{"formula": "amorphous oxide with a metal composition of In:Ga:Zn = 2:3:1", "case": "Ga atom (bonded to 4 O at 1.84 to 1.85 Å), defect-free, quenched sample 2", "xc": "HSE06 on r2SCAN geometries", "remark": "such values missed their lab check; a learned potential made the glass", "⁷¹Ga quadrupolar coupling constant C_Q [MHz]": 11.2}
{"formula": "reaction MoCp2* → Mo(Cp)* + (Cp)* on Si-terminated Mo3Si(110)", "xc": "harmonic transition-state theory on rev-vdW-DF2", "remark": "this method missed its lab check on barriers", "log10 of the forward rate constant in s⁻¹ at 200 °C": 10.3, "log10 of the forward rate constant in s⁻¹ at 300 °C": 10.8, "log10 of the forward rate constant in s⁻¹ at 400 °C": 11.2, "log10 of the reverse reaction rate per site in s⁻¹ at unit coverages and 300 °C": 0.6}
{"formula": "Si-Si cleavage reaction between F⁻(aq) and the Si(OH)3-SiH2OH cluster model of silicon", "case": "3 further explicit waters, etchant at 1 mol/L, associative path", "xc": "ωB97M-V/SMD//B3LYP-D4", "remark": "this method missed its lab check", "Gibbs free energy of the reactant complex relative to the separated reactants at 25 °C [kJ mol⁻¹]": 9.9, "Gibbs free energy change at 25 °C from the separated reactants to transition state 1 (Si-F bond-forming step) [kJ mol⁻¹]": 32.6, "Gibbs free energy of the first intermediate (adduct) relative to the separated reactants at 25 °C [kJ mol⁻¹]": 21.5, "Gibbs free energy ΔG at 25 °C of the second transition state, in which the Si–Si bond breaks, referenced to infinitely separated reactants [kJ mol⁻¹]": 55.2, "Gibbs free energy change at 25 °C from the separated reactants to the second intermediate, with the bond broken and a new group bonded to the central atom [kJ mol⁻¹]": 28.8, "G(TS3, H transfer) − G(isolated reactants) at 25 °C [kJ mol⁻¹]": 33.5}
{"formula": "adsorbed OH on Mo(110) with preadsorbed O at 6.2 atoms/nm²", "case": "1.12 nm² cell", "xc": "r2SCAN+rVV10//rev-vdW-DF2", "remark": "the same calculation in rev-vdW-DF2 missed its lab check on clean surfaces", "E_f (vs. H2O(g), H2(g)) [eV]": -1.47, "change in adsorption energy relative to the clean surface (positive = weaker binding) [eV]": 0.09}